Task: estimate the r2SCAN result for monoclinic LiCuAl₁₀O₁₆ (space group P2/m).
Answer: E_form -3.05 eV per atom